{"formula": "HfGeSeTe3", "sg": "Cmc21", "case": "at 4 GPa", "xc": "HSE06+D3(BJ)", "theoretical energy gap [eV]": 0.52}
{"formula": "CoNiSi2", "sg": "Pmc21", "case": "+1% biaxial strain in the (001) plane", "xc": "LDA", "theoretical energy gap [eV]": 0.00}
{"formula": "orthorhombic AlGaHgNi₃", "sg": "#47", "case": "+0.5% (001) biaxial strain", "xc": "PBEsol", "average DOS within approximately ±0.4 eV of the Fermi level [states/eV per atom]": 0.481, "E_strained − E_unstrained [meV per atom]": 0.357, "mean in-plane normal stress in the tension-positive convention [GPa]": 0.885}
{"formula": "tetragonal Al₅Co₂Mn", "sg": "#139", "xc": "PET-OMat-S (machine-learned potential)", "formation enthalpy [eV per atom]": -0.38}
{"formula": "rhombohedral AgCo₃Cu₂In₂", "sg": "#160", "xc": "BEEF-vdW", "average DOS within approximately ±0.2 eV of the Fermi level [states/eV per atom]": 1.258, "spin polarization ratio near the Fermi energy [%]": -63.49, "maximum local spin moment [Bohr magnetons]": 1.168}
{"formula": "rhombohedral CaGdPTe", "sg": "#160", "xc": "SevenNet-0 (machine-learned potential)", "bulk elastic modulus [GPa]": 53}
{"formula": "orthorhombic Ag₂CrFSe₂", "sg": "#59", "case": "AFM stacking of FM (010) layers", "xc": "PBEsol", "theoretical energy gap [eV]": 0.00}
{"formula": "Ir7Hg", "sg": "Fm-3m", "xc": "SG4", "isotropic aggregate V_P [km s⁻¹]": 5.092, "isotropic aggregate V_S [km s⁻¹]": 2.771, "θ_D from the mean sound velocity [K]": 376.1}
{"formula": "orthorhombic CrPRu", "sg": "#62", "case": "+1.6% (001) biaxial strain", "xc": "HLE16", "maximum local spin moment [Bohr magnetons]": 4.025}
{"formula": "trigonal CsGeIO₆", "sg": "#149", "xc": "AM05", "remark": "without LO-TO splitting", "highest-frequency Γ mode without LO–TO splitting [cm-1]": 657}
{"formula": "orthorhombic C₂N₂Te", "sg": "#64", "xc": "mTASK", "electron effective mass [m_0]": 0.88}
{"formula": "VPtSe4", "sg": "C2/m", "xc": "MS2", "remark": "doubtful: it includes the strain energy of another functional's geometry", "formation enthalpy [eV per atom]": -0.50}
{"formula": "tetragonal CuTa₄", "sg": "#87", "xc": "r²SCAN", "elastic constant C33 [GPa]": 240.3, "elastic constant C44 [GPa]": 61.64, "Poisson's ratio ν_H in the Hill approximation": 0.425, "isotropic aggregate V_P [km s⁻¹]": 3.899, "isotropic aggregate V_S [km s⁻¹]": 1.405, "θ_D from the mean sound velocity [K]": 184.8}
{"formula": "hexagonal AgCuRb₂Te₂", "sg": "#187", "xc": "HSE06", "theoretical lowest direct bandgap [eV]": 1.259, "direction-averaged hole mass m_h (harmonic mean) [m_0]": 0.227}
{"formula": "orthorhombic BiInO₃", "sg": "#33", "case": "under uniaxial strain of +1.6% in the [010] direction, other dimensions fixed", "xc": "HSE06", "theoretical energy gap [eV]": 4.18}
{"formula": "monoclinic BrI₂NbO", "sg": "#12", "case": "under 1 GPa pressure", "xc": "rev-vdW-DF2", "volume [Å³/atom]": 27.8}